First-principles data

Ba2LaSc2O6 (I4/mmm, tetragonal); r²SCAN; bulk modulus 119 GPa